Formula, Space group, expt., Theory, Remark, Result
C3H9BF3P, "P2_1/m, no. 11", -, r2SCAN+rVV10, -, highest lattice vibrational frequency 3149 cm^-1; first moment of the normalized phonon density of states 1105 cm^-1; Debye temperature from the first moment of the phonon density of states 2120 K; width of the widest forbidden frequency range between phonon bands 1545 cm^-1; zero-point vibrational energy (ZPVE) 205.5 meV atom⁻¹; heat capacity per unit mass at constant volume and 298 K 1.27 J/(g K)
lanthanum copper indium sulfide (La2CuInS5), "Pnma, no. 62", -, r2SCAN, -, highest lattice vibrational frequency 331 cm^-1; first moment of the normalized phonon density of states 176 cm^-1; Debye temperature from the first moment of the phonon density of states 337 K; width of the widest forbidden frequency range between phonon bands 0 cm^-1; zero-point vibrational energy (ZPVE) 32.7 meV atom⁻¹; heat capacity per unit mass at constant volume and 298 K 0.339 J/(g K)
Ag4TeSe5, I4/m, -, r2SCAN, -, highest lattice vibrational frequency 167 cm^-1; first moment of the normalized phonon density of states 98 cm^-1; Debye temperature from the first moment of the phonon density of states 189 K; width of the widest forbidden frequency range between phonon bands 0 cm^-1; zero-point vibrational energy (ZPVE) 18.3 meV atom⁻¹; heat capacity per unit mass at constant volume and 298 K 0.256 J/(g K)
cobalt ruthenium fluoride (CoRuF6), "R-3, no. 148", -, r2SCAN+U, -, highest lattice vibrational frequency 664 cm^-1; frequency of the highest longitudinal optical (LO) mode at the Γ point 662 cm^-1; first moment of the normalized phonon density of states 295 cm^-1; Debye temperature from the first moment of the phonon density of states 565 K; width of the widest forbidden frequency range between phonon bands 59 cm^-1; zero-point vibrational energy (ZPVE) 54.8 meV atom⁻¹
BaPdS2O8, "C2/m, no. 12", -, r2SCAN, -, highest lattice vibrational frequency 1288 cm^-1; frequency of the highest longitudinal optical (LO) mode at the Γ point 1288 cm^-1; first moment of the normalized phonon density of states 472 cm^-1; Debye temperature from the first moment of the phonon density of states 906 K; width of the widest forbidden frequency range between phonon bands 245 cm^-1; zero-point vibrational energy (ZPVE) 87.8 meV atom⁻¹
Ag2PbO2, C2/c, -, r2SCAN, -, highest lattice vibrational frequency 539 cm^-1; frequency of the highest longitudinal optical (LO) mode at the Γ point 534 cm^-1; first moment of the normalized phonon density of states 212 cm^-1; Debye temperature from the first moment of the phonon density of states 408 K; width of the widest forbidden frequency range between phonon bands 76 cm^-1; zero-point vibrational energy (ZPVE) 39.5 meV atom⁻¹
Ca6GeO8, "Fm-3m, no. 225", -, r2SCAN, -, highest lattice vibrational frequency 597 cm^-1; frequency of the highest longitudinal optical (LO) mode at the Γ point 597 cm^-1; first moment of the normalized phonon density of states 321 cm^-1; Debye temperature from the first moment of the phonon density of states 615 K; width of the widest forbidden frequency range between phonon bands 0 cm^-1; zero-point vibrational energy (ZPVE) 59.6 meV atom⁻¹
orthorhombic dimolybdenum carbide, -, "Debye temperature 473 K (α, orthorhombic, calorimetric, counted per Mo atom only; nominal composition Mo0.65C0.35)", r2SCAN, -, highest lattice vibrational frequency 696 cm^-1; first moment of the normalized phonon density of states 332 cm^-1; Debye temperature from the first moment of the phonon density of states 636 K; width of the widest forbidden frequency range between phonon bands 268 cm^-1; zero-point vibrational energy (ZPVE) 61.7 meV atom⁻¹; heat capacity per unit mass at constant volume and 298 K 0.288 J/(g K)
alpha-lanthanum metaborate, -, -, r2SCAN, -, highest lattice vibrational frequency 1552 cm^-1; frequency of the highest longitudinal optical (LO) mode at the Γ point 1552 cm^-1; first moment of the normalized phonon density of states 595 cm^-1; Debye temperature from the first moment of the phonon density of states 1142 K; width of the widest forbidden frequency range between phonon bands 33 cm^-1; zero-point vibrational energy (ZPVE) 110.7 meV atom⁻¹
CuMgSe2O8, "P2_1/c, no. 14", -, r2SCAN, -, highest lattice vibrational frequency 976 cm^-1; frequency of the highest longitudinal optical (LO) mode at the Γ point 976 cm^-1; first moment of the normalized phonon density of states 408 cm^-1; Debye temperature from the first moment of the phonon density of states 783 K; width of the widest forbidden frequency range between phonon bands 194 cm^-1; zero-point vibrational energy (ZPVE) 75.9 meV atom⁻¹
Y3GeO7, "C222_1, no. 20", -, r2SCAN, "has imaginary modes; may be too low, without LO-TO splitting", highest lattice vibrational frequency 720 cm^-1
Ni2PtSi4, R-3m, -, r2SCAN, -, highest lattice vibrational frequency 423 cm^-1; first moment of the normalized phonon density of states 249 cm^-1; Debye temperature from the first moment of the phonon density of states 478 K; width of the widest forbidden frequency range between phonon bands 0 cm^-1; zero-point vibrational energy (ZPVE) 46.3 meV atom⁻¹; heat capacity per unit mass at constant volume and 298 K 0.359 J/(g K)
AlGaZnTeSe3, "P1, no. 1", -, r2SCAN+rVV10, -, highest lattice vibrational frequency 378 cm^-1; frequency of the highest longitudinal optical (LO) mode at the Γ point 378 cm^-1; first moment of the normalized phonon density of states 170 cm^-1; Debye temperature from the first moment of the phonon density of states 326 K; width of the widest forbidden frequency range between phonon bands 72 cm^-1; zero-point vibrational energy (ZPVE) 31.6 meV atom⁻¹
barium lanthanum gold selenide (BaLaAuSe3), "Cmcm, no. 63", -, r2SCAN+rVV10, -, highest lattice vibrational frequency 198 cm^-1; frequency of the highest longitudinal optical (LO) mode at the Γ point 198 cm^-1; first moment of the normalized phonon density of states 105 cm^-1; Debye temperature from the first moment of the phonon density of states 202 K; width of the widest forbidden frequency range between phonon bands 0 cm^-1; zero-point vibrational energy (ZPVE) 19.6 meV atom⁻¹
cadmium zinc telluride (Cd2ZnTe3), "Cc, no. 9", -, r2SCAN+rVV10, -, highest lattice vibrational frequency 190 cm^-1; frequency of the highest longitudinal optical (LO) mode at the Γ point 190 cm^-1; first moment of the normalized phonon density of states 110 cm^-1; Debye temperature from the first moment of the phonon density of states 211 K; width of the widest forbidden frequency range between phonon bands 8 cm^-1; zero-point vibrational energy (ZPVE) 20.4 meV atom⁻¹
thallium silver iodide (TlAgI2), "I4/mcm, no. 140", -, r2SCAN+rVV10, -, highest lattice vibrational frequency 133 cm^-1; first moment of the normalized phonon density of states 62 cm^-1; Debye temperature from the first moment of the phonon density of states 119 K; width of the widest forbidden frequency range between phonon bands 0 cm^-1; zero-point vibrational energy (ZPVE) 11.5 meV atom⁻¹; heat capacity per unit mass at constant volume and 298 K 0.175 J/(g K)
PbCPH6Cl3, "Pm, no. 6", -, r2SCAN+rVV10, -, highest lattice vibrational frequency 3146 cm^-1; frequency of the highest longitudinal optical (LO) mode at the Γ point 3146 cm^-1
potassium lithium cobalt hydride (K2LiCoH6), "P-3m1, no. 164", -, r2SCAN, -, highest lattice vibrational frequency 1758 cm^-1; first moment of the normalized phonon density of states 734 cm^-1; Debye temperature from the first moment of the phonon density of states 1408 K; width of the widest forbidden frequency range between phonon bands 435 cm^-1; zero-point vibrational energy (ZPVE) 136.5 meV atom⁻¹; heat capacity per unit mass at constant volume and 298 K 0.832 J/(g K)
calcium magnesium tungsten nitride (Ca2MgWN4), "Pmn2_1, no. 31", -, r2SCAN, -, highest lattice vibrational frequency 927 cm^-1; frequency of the highest longitudinal optical (LO) mode at the Γ point 926 cm^-1
Ga3In14Pt2O8F15, "R-3, no. 148", -, r2SCAN, -, highest lattice vibrational frequency 677 cm^-1; first moment of the normalized phonon density of states 243 cm^-1; Debye temperature from the first moment of the phonon density of states 466 K; width of the widest forbidden frequency range between phonon bands 40 cm^-1; zero-point vibrational energy (ZPVE) 45.1 meV atom⁻¹; heat capacity per unit mass at constant volume and 298 K 0.347 J/(g K)
CuZnS2O8, "P2_1/c, no. 14", -, r2SCAN, -, highest lattice vibrational frequency 1256 cm^-1; frequency of the highest longitudinal optical (LO) mode at the Γ point 1255 cm^-1; first moment of the normalized phonon density of states 492 cm^-1; Debye temperature from the first moment of the phonon density of states 944 K; width of the widest forbidden frequency range between phonon bands 239 cm^-1; zero-point vibrational energy (ZPVE) 91.5 meV atom⁻¹
Ba3V2O18P4, "P-1, no. 2", -, r2SCAN, -, highest lattice vibrational frequency 1185 cm^-1; frequency of the highest longitudinal optical (LO) mode at the Γ point 1185 cm^-1; first moment of the normalized phonon density of states 457 cm^-1; Debye temperature from the first moment of the phonon density of states 877 K; width of the widest forbidden frequency range between phonon bands 194 cm^-1; zero-point vibrational energy (ZPVE) 85.0 meV atom⁻¹
In2AsP, I-42d, -, r2SCAN+rVV10, -, highest lattice vibrational frequency 334 cm^-1; frequency of the highest longitudinal optical (LO) mode at the Γ point 334 cm^-1; first moment of the normalized phonon density of states 177 cm^-1; Debye temperature from the first moment of the phonon density of states 339 K; width of the widest forbidden frequency range between phonon bands 69 cm^-1; zero-point vibrational energy (ZPVE) 32.9 meV atom⁻¹
calcium tin telluride (CaSn2Te3), "Immm, no. 71", -, r2SCAN+rVV10, -, highest lattice vibrational frequency 189 cm^-1; frequency of the highest longitudinal optical (LO) mode at the Γ point 189 cm^-1; first moment of the normalized phonon density of states 92 cm^-1; Debye temperature from the first moment of the phonon density of states 176 K; width of the widest forbidden frequency range between phonon bands 19 cm^-1; zero-point vibrational energy (ZPVE) 17.1 meV atom⁻¹